Simulation summary

bare Ir(111), surface Ir atom (bonded to 9 Ir, and to N and Zr of the adsorbate; 0.2 Å above the adsorbate-free surface's top heavy atom; one of 2 alike) beside reacted ZrCp(NMe2)3 (split into C9H17N2Zr (on Ir) and C2H6N (on Ir)), coverage 0.98 per nm²; r2SCAN ΔSCF on r2SCAN+rVV10 geometries (remark: its lab check passed, but had no case like this; other products may be lower); EB(Ir 4f7/2) (EF = 0, calibrated to one experimental line) 60.68 eV; ΔEB(Ir 4f7/2) relative to the substrate line -0.13 eV; initial-state contribution to the Ir 4f7/2 core-level shift relative to the substrate peak -0.25 eV; Ir 4f7/2 XPS shift due to final-state effects, measured from the substrate's own peak 0.12 eV